crystal	space group	theory	remark	result
Li<sub>2</sub>GeSeS<sub>2</sub>	Cc	AM05	doubtful	electron effective mass m* 0.56 m_0
AlGaSe<sub>3</sub>	R3c	DFT (PBEsol)	-	shear modulus (VRH average) 31.65 GPa; isotropic Young's modulus in the Voigt–Reuss–Hill (VRH) scheme 83.61 GPa; C<sub>11</sub> 130.1 GPa; C<sub>12</sub> 63.04 GPa; C<sub>13</sub> 45.30 GPa; C<sub>33</sub> 133.2 GPa